Computed values

According to r2SCAN+rVV10, HfCl4 adsorbed on a full inhibitor layer of aniline (bound by aniline → C6H6N* + H*; 2.7 per nm²) on bare a-Al2O3 (in-plane cell area 1.11 nm²) (remark: one patch of a glass that a learned potential made) has a shortest distance from the molecule's Cl to an inhibitor's H of 2.27 Å, a shortest distance from the molecule's Hf to an inhibitor's N of 2.30 Å, a height of the precursor's Hf above the undisturbed layer's top heavy atom of -0.9 Å and a net Bader charge of the adsorbed molecule of -0.12 e.

At the r2SCAN+rVV10 level, MoCl5 adsorbed on a full inhibitor layer of (dimethylamino)dimethyl(octyl)silane (bound by SiMe2(nOct)(NMe2) + H* → SiC10H23* + C2H7N; 2.8 per nm²) on amorphous SiO2 with 4.1 OH/nm² (in-plane cell area 1.45 nm²) (remark: one patch of a glass that a learned potential made; the slab has a lower form) shows a shortest distance from the molecule's Cl to an inhibitor's H of 2.80 Å, a height of the precursor's Mo above the undisturbed layer's top heavy atom of -4.9 Å and a net Bader charge of the adsorbed molecule of -0.02 e.